Simulation summary

1. wurtzite BeO, $\mathrm{P_{O}}$, neutral spin-1/2 center, direction-averaged: r2SCAN + T-matrix and Boltzmann transport (remark: this method missed its lab check; leaves out scattering by the defect's spin or reorientation; the change in the bonds probably reaches beyond the atoms calculated) κ$_{L}$ at room temperature with 1 × 10¹⁷ defects/cm³ 353 W m⁻¹ K⁻¹, k$_{L}$ (300 K, defect conc. 1e18 cm⁻³) 345 W m⁻¹ K⁻¹, phononic thermal conductivity at room temperature with 1 × 10¹⁹ defects per cubic centimetre 286 W m⁻¹ K⁻¹, lattice heat conductivity for 1 × 10²⁰ defects per cubic centimetre at room temperature 128 W m⁻¹ K⁻¹, lattice thermal conductivity at room temperature for a defect concentration of 1 × 10²¹ cm⁻³ 31.9 W m⁻¹ K⁻¹
2. 2H-AlN, $\mathrm{Sn_{Al}}$, charge state +1, free-carrier scattering neglected, defect concentration 1 × 10²⁰ cm⁻³: PBEsol (partly with r2SCAN force constants) + T-matrix and Boltzmann transport (remark: the same calculation in r2SCAN missed its lab check on dopants that give free carriers; the defect's scattering is probably a little low) phonon thermal conductivity normal to the c-axis at room temperature 125 W m⁻¹ K⁻¹, lattice contribution to the thermal conductivity in the c direction at room temperature 126 W m⁻¹ K⁻¹
3. 3C-SiC (F-43m), interstitial F, charge -1, no free-carrier scattering, 1e20 defects/cm³: PBEsol (partly with r2SCAN force constants) + T-matrix and Boltzmann transport (remark: the same calculation in r2SCAN missed its lab check on dopants that give free carriers; the defect's scattering is probably a little low; may not be converged in the phonon mesh) κ$_{L}$ (300 K, boundary MFP 20 nm) 30.9 W m⁻¹ K⁻¹, κ$_{L}$ (300 K, boundary MFP 100 nm) 73.8 W m⁻¹ K⁻¹, κ$_{L}$ (300 K, boundary MFP 1000 nm) 152 W m⁻¹ K⁻¹
4. zinc-blende GaP, substitutional vanadium on the gallium site, charge q = 0, 2S = 2, n$_{def}$ = 1×10²⁰ cm⁻³: r2SCAN + T-matrix and Boltzmann transport (remark: this method missed its lab check; leaves out scattering by the defect's spin or reorientation) lattice thermal conductivity at room temperature with defect scattering from the mass difference only 94.6 W m⁻¹ K⁻¹, lattice thermal conductivity at room temperature with defect scattering from force-constant changes only 70.4 W m⁻¹ K⁻¹